Simulation summary

compound; symmetry; theory; N(E_F) [per eV per atom]
Sc4IrGa12; Im-3m; r2SCAN; 0.27